First-principles data

Calculations on tetragonal Li3AgS2 (#132) with HSE06 yield a computed band gap of 3.1 eV.

Calculations on hexagonal Fe3GaAs (#187) with GGA-PBE yield a net magnetic moment of 1.2 μB per atom.